Crystal, Symmetry, System, Theory, Remark, net spin moment [Bohr magnetons per atom], expt.
Sr2Fe2OSe2F2, I4/mmm, spins antiparallel between neighbouring (101) planes, PBEsol, -, 0.00, -
Th3P4-type U3Sb4, -, -, HSE06, -, 1.12, saturation moment per atom = 0.686 μB (Th3P4 type)
CsK2MnS4, I-42m, -, LDA+U, -, 0.25, -
VTiNbS6, Cm, -1.5% [010] uniaxial strain, rev-vdW-DF2, -, 0.18, -
UNiSn2, P4/nmm, -, r²SCAN, not the ground state, 0.64, -
ScMnS3, Pnma, -, MS1, -, 0.80, -
MgCoIrSn, F-43m, +1.5% biaxial strain in the (110) plane, WC, -, 0.07, -
VSiCSn, Pmm2, -, r²SCAN, -, 0.75, -
Ag2Cr3NbS8, R-3m, spins up-up-down, HSE06, -, 0.21, -
Co2Pt, Cmcm, -2.4% [100] uniaxial strain, PBEsol, -, 1.28, -
CaNiO2, P4/mmm, -, r²SCAN, doubtful, 0.14, -
Ru2Co3Rh, Pmm2, -, SCAN, -, 1.14, -
Co2Ni2Cu3, Imm2, -, PBEsol, -, 0.60, -
Fe12Co3Ni, Pm-3m, -, PBEsol, -, 2.22, -
UPd2Sn3, P6/mmm, -, HISS, not the ground state, 0.45, -
Pu3Ge, P4mm, -, rMS-RPBEl, -, 0.00, -